Formula; System; Theory; Remark; r(C···H) of the scissile bond in the transition structure [Å]; abs(ν_imag) at the TS, rigid slab [1/cm]; net Bader charge of the adsorbate at the transition state [e]; Zero-point vibrational energy correction to the forward reaction barrier [eV]
Ir(cod)* → Ir(cyclo[CH2CH2CHCHCH2CHCHCH])* + H* on Ir(100); cod: 1,5-cyclooctadiene; rev-vdW-DF2; -; 1.54; 988; 0.33; -0.20
the reaction CH2C(O)CHCO* → CHC(O)CHCO* + H* on Rh(100); -; rev-vdW-DF2; -; 1.59; 807; -0.96; -0.17
reaction Ru(hfac)2(CO)2* → Ru(CF3C(O)CC(CF3)O)(hfac)(CO)2* + H* on Ru(0001) precovered with 13.2 Al per nm²; 1.59 nm² cell, hfac: hexafluoroacetylacetonate; rev-vdW-DF2; "the barrier may be too high, as the path starts above the reactants' lowest state; the surface itself rearranges; the layer rearranges into a higher form than its reference, and a lower one may exist; the search may have missed a lower arrangement of the layer"; 1.77; 390; -4.93; -0.24
the reaction chd* → cyclo[CH2CHCHCHCHCH]* + H* on Mo(110) precovered with 2.3 (Cp) per nm²; 1.75 nm² cell, chd: 1,3-cyclohexadiene; rev-vdW-DF2; -; 1.50; 839; -1.11; -0.11